Simulation summary

B2GP-PLYP-D3(BJ)//ωB97X-D3(BJ) predicts that the gas-phase dissociative electron attachment e⁻ + GaCl2(hmds) → GaCl2 + hmds⁻ (hmds: bis(trimethylsilyl)amido) (remark: not checked against measurements) has a 0 K thermochemical threshold energy of 1.50 eV.

r2SCAN-D4//ωB97X-D3(BJ) predicts that dissociative electron attachment to Mo(CO)(PH3) in the gas phase with products Mo(PH3)⁻ (as loosely held pieces) and CO (remark: not checked against measurements; a ground state's spin is unsure; the neutral has a lower form) has a 0 K thermochemical threshold energy of 1.32 eV.

CCSD(T)//ωB97X-D3(BJ) predicts that the gas-phase dissociative electron attachment e⁻ + GeCl2(NEtMe) → GeCl(NEtMe)⁻ + Cl (remark: not checked against measurements) has a 0 K thermochemical threshold energy of 1.39 eV.

B2GP-PLYP-D3(BJ)//ωB97X-D3(BJ) predicts that the gas-phase dissociative ionization e⁻ + CH2NMe2 → NMe2⁺ (rearranged) + CH2 + 2 e⁻ (parent molecule: dimethylaminomethyl radical) (remark: not checked against measurements) has a 0 K thermochemical threshold energy of 9.81 eV.

r2SCAN-D4//ωB97X-D3(BJ) gives the gas-phase dissociative ionization e⁻ + As(iPr)3 → As(iPr)2 + iPr⁺ + 2 e⁻ (remark: not checked against measurements) a 0 K thermochemical threshold energy of 9.57 eV.

ωB97M-V//ωB97X-D3(BJ) gives the reaction Cr(CO)5(N2)(g) + e⁻ → Cr(CO)5⁻(g) + N2(g) (remark: not checked against measurements) a 0 K thermochemical threshold energy of -1.09 eV.

B2GP-PLYP-D3(BJ)//ωB97X-D3(BJ) predicts that the gas-phase dissociative ionization e⁻ + CrO2(OiPr)2 → CrO(OiPr)2 + O⁺ + 2 e⁻ (remark: not checked against measurements; the double hybrid and the other functionals disagree; spin-contaminated) has a 0 K thermochemical threshold energy of 20.07 eV.

CCSD(T)//ωB97X-D3(BJ) gives the dissociative attachment process e + TiCl4(OH2) → Cl + TiCl3(OH2)⁻ in the gas phase (remark: not checked against measurements; a large triples correction) a 0 K thermochemical threshold energy of 1.74 eV.